Calculations on CNbPV in P-6m2 (-2.4% equibiaxial strain in (10-10), other strain components zero) with PBEsol yield a density of states N(E) averaged over approximately EF ± 0.2 eV of 0.360 states/eV per atom, a strain energy of 26.94 meV/atom and an average in-plane stress (tensile positive) of -15.63 GPa.